Compound & Symmetry & Case & Theory & Remark & Work function [eV] \\
\hline
PdPtGe & P63mc, #186 & (10-10) face, thickness t = 3.5 Å & r²SCAN+SOC & doubtful & 4.9 \\
Ru2PtNiAl4 & R-3m, #166 & (11-20) face, thickness t = 6.3 Å & HSE03 & - & 4.9 \\